Simulation summary

Calculations on the (100) facet of MgCd4S5 (space group I-4m2, no. 119) (8.2 Å thick layer) with N12-SX yield an electron affinity of 3.55 eV.

Calculations on the (11-20) facet of V2IrC (space group P6_3/mmc, no. 194) (7.1 Å thick layer) with r2SCAN+SOC (remark: doubtful: it includes the strain energy of another functional's geometry) yield a surface energy of 3.23 J/m2.